LAK on r2SCAN geometries run on β-Ga2O3 (C2/m) with Ce on 1.67% of the Ga sites (6.3×10²⁰ cm⁻³), periodic array of neutral dopants, site beside 6 O, at the undoped r2SCAN lattice, no spin-orbit coupling (remark: the same calculation in HSE06 missed its lab check; dopant states pin the Fermi level, so the carrier count is an estimate) finished: m*_opt along a (rigid-band model of the undoped host at the same electron density) = 0.323 m_e, electron optical effective mass along b from the rigid bands of the pristine host at equal carrier density = 0.323 m_e, c*-axis optical effective mass of the pure host with the Fermi level rigidly shifted to give the same electron density = 0.312 m_e